Crystal	Symmetry	System	Method	Result
wurtzite AlN	P63mc	Ge on Al's site next to Ti on Al's site, charge -1, spin 1/2, about Cs symmetry, nucleus: Al with 4 N at 1.80 to 1.91 Å, 3.05 Å from the atom with the most spin, mean of 2 alike	HSE06 hybrid DFT	quadrupole coupling eQVzz/h of ²⁷Al -6.52 MHz; field-gradient asymmetry η 0.73; net spin on the atom (in its Voronoi cell) 0.002 electrons
θ-Al2O3	-	substitutional fluorine impurity at the oxygen site complexed with a substitutional hafnium impurity at the aluminum site, charge -1, spin 1/2, on the O site with 3 Al at a mean 1.83 Å and the Al site with 6 O at a mean 1.93 Å, about C1 symmetry, nucleus: Al with 5 O at 1.85 to 2.03 Å, 2.86 Å from the atom with the most spin	PBEsol on HSE06 geometries	quadrupole coupling eQVzz/h of ²⁷Al -4.10 MHz; net spin on the atom (in its Voronoi cell) 0.140 electrons